Task: estimate the HISS result for Fe_Al in NiAl2O4 in I4_1/amd (site fraction 1/8) (remark: doubtful: the cell isn't fully relaxed).
Answer: net spin moment of the cell 9 μB and largest spin moment on one atom 1.755 μB

Q: What does DFT-LDA give for Pt_Zn in wurtzite ZnSe in P6_3mc (site fraction 1/18)?
A: The net spin moment of the cell is 0.000 μB and the largest spin moment on one atom is 0.000 μB.